RbGaBiH (P3m1), tin atom occupying a bismuth lattice site (Sn_Bi), sublattice concentration 1/9 by r²SCAN+rVV10 (remark: doubtful) => energy of substitution 0.85 eV
K2GeF6 (Fm-3m) by r²SCAN+rVV10 => enthalpy of formation -3.03 eV per atom [experiment: K2GeF6 (P-3m1): formation enthalpy -2603 kJ/mol (298 K)]
LaRuIn4 (0 0 1) (Pmma), slab thickness = 22.2 Å by N12 => mean density of states in a window of roughly ±0.2 eV centred on E_F 0.577 states/eV per atom
Zn3SnSe4 (I-42m) by PET-OMAD-S (machine-learned potential) => enthalpy of formation -0.48 eV per atom
SrSc2O4 (strontium scandate) (Cmcm), lanthanum atom occupying a strontium lattice site (La_Sr), sublattice concentration 1/6 by vdW-DF3-opt1 => computed largest gap near E_F 2.683 eV, computed E_LUMO − E_HOMO 0.000 eV
PbTe3 (1 0 0) (P4/nmm), slab thickness = 13.4 Å by r2SCAN (remark: doubtful: the reference from which the result counts may be unsound) => surface energy σ 0.12 J/m2
B2 VRu, lead atom occupying a ruthenium lattice site (Pb_Ru), sublattice concentration 1/16 by LDA => mean density of states in a window of roughly ±0.4 eV centred on E_F 1.576 states/eV per atom
Ag2LiPO4 (I-4) by r²SCAN+D4 => computed bandgap energy 1.53 eV
K2CdSnS4 (1 0 0) (C2), slab thickness = 14.2 Å by r²SCAN+D3(BJ) => electron affinity (EA) 3.71 eV
Hf2ZrIn3 (0 1 0) (Cmmm), slab thickness = 13.1 Å by HSE06 => work function 3.96 eV
Rb2PdAgF6 (I4/mmm), barium atom occupying a rubidium lattice site (Ba_Rb), sublattice concentration 1/6 by PBEsol => a 6.166 Å, lattice constant c 8.649 Å, mean dopant–neighbour distance over the 12 closest atoms 2.916 Å, relative change in volume per atom 1.754 %
Ca5Sn2Sb (Fmmm) by r²SCAN-L => mean density of states in a window of roughly ±0.4 eV centred on E_F 0.310 states/eV per atom
KHfBr2Cl (Cmcm) by SCAN (remark: doubtful: it includes the strain energy of another functional's geometry) => enthalpy of formation -1.58 eV per atom
Cd4SeTeS2 (Amm2) by PET-OMAD-S (machine-learned potential) => enthalpy of formation -0.53 eV per atom
NbWIrO9 (P3), Cl substituting for O (next to 1 Ir and 1 W), 1 in 27 by PBEsol => mean density of states in a window of roughly ±0.4 eV centred on E_F 0.342 states/eV per atom
Cs2GeI4 (1 0 0) (I4/mmm), slab thickness = 14.5 Å by r2SCAN => electron affinity (EA) 3.70 eV